a-InGaZnO (In:Ga:Zn = 3:1:1), O atom (neighbours In at 2.09 Å (which has 6 O), In at 2.14 Å (6 O), In at 2.18 Å (6 O), In at 2.48 Å (5 O)), sample 4, generated by quenching, no defect introduced, smeared by 1 eV, energy axis anchored to the peak position measured for ZnO by r²SCAN with a full core hole (remark: such values missed their lab check; a learned potential made the glass) → oxygen K-edge XAS onset (0.25 Mb cross-section threshold) 531.41 eV, centre of gravity of the oxygen K-edge X-ray absorption spectrum over 528–548 eV 538.24 eV, O K-edge XAS peak position (1st of 2 peaks) 532.9 eV, absorption peak position E_peak at the O K edge (peak 2 of 2) 537.9 eV
indium gallium oxide (amorphous, 1 In per 1 Ga), O atom (neighbours Ga at 1.97 Å (which has 5 O), In at 2.10 Å (5 O), In at 2.29 Å (5 O), In at 2.33 Å (5 O)), defect-free melt-quenched model 1, after rearrangement to a lower-energy configuration, 1 eV broadening, energies calibrated against the measured peak of ZnO by r²SCAN with half a core hole (remark: such values missed their lab check; a learned potential made the glass) → oxygen K-edge XAS onset (0.25 Mb cross-section threshold) 531.61 eV, centre of gravity of the oxygen K-edge X-ray absorption spectrum over 528–548 eV 538.61 eV, O K-edge XAS peak position (1st of 3 peaks) 533.0 eV, absorption peak position E_peak at the O K edge (peak 2 of 3) 535.1 eV, position of the 3rd of 3 oxygen K-edge X-ray absorption peaks 539.4 eV
a-InGaZnO (In:Ga:Zn = 3:1:2), O atom (neighbours Ga at 1.83 Å (which has 4 O), Zn at 2.08 Å (4 O), In at 2.18 Å (6 O), In at 2.35 Å (6 O)), defect-free melt-quenched model 2, after rearrangement to a lower-energy configuration, 1 eV broadening, energies calibrated against the measured peak of ZnO by LAK with a full core hole on r²SCAN geometries (remark: such values missed their lab check; a learned potential made the glass) → oxygen K-edge XAS onset (0.25 Mb cross-section threshold) 532.22 eV, centre of gravity of the oxygen K-edge X-ray absorption spectrum over 528–548 eV 538.15 eV, O K-edge XAS peak position (1st of 2 peaks) 534.6 eV, absorption peak position E_peak at the O K edge (peak 2 of 2) 539.2 eV
a-InGaZnO (In:Ga:Zn = 2:1:1), O atom (neighbours Ga at 1.82 Å (which has 4 O), In at 2.19 Å (6 O), In at 2.34 Å (6 O), In at 2.35 Å (5 O)), sample 4, generated by quenching, no defect introduced, smeared by 1 eV, energy axis anchored to the peak position measured for ZnO by r²SCAN with half a core hole (remark: such values missed their lab check; a learned potential made the glass) → oxygen K-edge XAS onset (0.25 Mb cross-section threshold) 531.96 eV, centre of gravity of the oxygen K-edge X-ray absorption spectrum over 528–548 eV 538.80 eV, O K-edge XAS peak position (1st of 2 peaks) 535.3 eV, absorption peak position E_peak at the O K edge (peak 2 of 2) 540.9 eV